Simulation summary

Crystal  Symmetry  Functional  Result
Al₆As₅P  Cm  DFT-PBEsol  average high-frequency dielectric constant 9.329; mean long-wavelength refractive index 3.054
Cu₂FeGeSe₄  Fmm2  DFT-PBEsol  electronic DOS in a window of about ±0.4 eV centered on the Fermi energy 0.389 states/eV per atom; maximum spin magnetic moment on a single atom 2.967 μB